DFT results

formula, space group, method, bulk modulus [GPa]
Er4Mg3Si2, Cmmm, r2SCAN, 59
Be4 Te5 Zn1, I-4, r2SCAN+rVV10, 59